Calculated properties

Calculations on the (100) surface of Sc3In5O12 (Ia-3d) with r²SCAN (remark: perhaps lowered by a distortion) yield an E$_{surf}$ of 0.63 J/m^2.
Calculations on a MgSb$_4$Se$_7$(10$\bar{1}$2) slab (P$\bar{3}$m1) with r2SCAN+rVV10 yield an E$_{surf}$ of 0.44 J/m^2.
With r²SCAN, we obtain for a Lu$_2$UO$_6$(10$\bar{1}$1) slab (P321) (remark: may be polar) an E$_{surf}$ of 1.05 J/m^2.
With r²SCAN, we obtain for the (201) surface of Gd2(CN2)NBr (Cmmm) an E$_{surf}$ of 0.65 J/m^2.
With r²SCAN, we obtain for a Rb$_2$Zn$_3$O$_4$(110) slab (C2/c) an E$_{surf}$ of 0.42 J/m^2.
Calculations on a UAl(111) slab (Cmcm) with r²SCAN yield an E$_{surf}$ of 1.36 J/m^2.
With r²SCAN, we obtain for a Rh$_6$In$_2$Si(110) slab (Fm$\bar{3}$m) an E$_{surf}$ of 1.60 J/m^2.
Calculations on the (100) surface of Fe2Pd (Fd-3m) with r²SCAN yield an E$_{surf}$ of 2.02 J/m^2.
With r²SCAN, we obtain for an AgCuZnGeTe$_4$(110) slab (I$\bar{4}$) an E$_{surf}$ of 0.37 J/m^2.
With r²SCAN, we obtain for a Pt$_6$AuZn$_5$(123) slab (Immm) an E$_{surf}$ of 1.44 J/m^2.
Calculations on a Sr$_2$PdAl$_2$(310) slab (C2/c) with r²SCAN yield an E$_{surf}$ of 0.76 J/m^2.
Calculations on an orthorhombic Ni$_3$(AsO$_4$)$_2$(131) slab with r2SCAN+U yield an E$_{surf}$ of 1.18 J/m^2.
With GGA-PBEsol, we obtain for the (011) surface of MnP-type PdGe (Pnma) an E$_{surf}$ of 1.12 J/m^2.
With r2SCAN+U, we obtain for a Fe$_2$O(SO$_4$)$_2$(110) slab (C2/m) an E$_{surf}$ of 0.58 J/m^2.
With r2SCAN+rVV10, we obtain for the (1 0 5) AgInGeS4 surface (I-4) an E$_{surf}$ of 0.60 J/m^2.
Calculations on the (100) surface of Na3SbS3 (P213) with r2SCAN+rVV10 yield an E$_{surf}$ of 0.39 J/m^2.
With r²SCAN, we obtain for a TiSnO$_4$(010) slab (Cmm2) an E$_{surf}$ of 0.98 J/m^2.
Calculations on the (131) surface of ThRhCd2 (Cmcm) with r²SCAN yield an E$_{surf}$ of 1.17 J/m^2.
Calculations on the (010) surface of CaMgO2 (Pmmn) with r²SCAN yield an E$_{surf}$ of 0.77 J/m^2.
With r²SCAN, we obtain for a HfHg$_6$(101) slab (P4/mmm) an E$_{surf}$ of 0.36 J/m^2.
With r²SCAN, we obtain for the (110) surface of ScRhSi2 (Pnma) an E$_{surf}$ of 1.82 J/m^2.
With r2SCAN+rVV10, we obtain for a KNaSe(001) slab (Pnma) an E$_{surf}$ of 0.45 J/m^2.
With r²SCAN, we obtain for the (01-11) surface of Mg3SeS2 (P-3m1) an E$_{surf}$ of 0.61 J/m^2.
Calculations on an alpha-WB(110) slab with GGA-PBEsol yield an E$_{surf}$ of 2.77 J/m^2.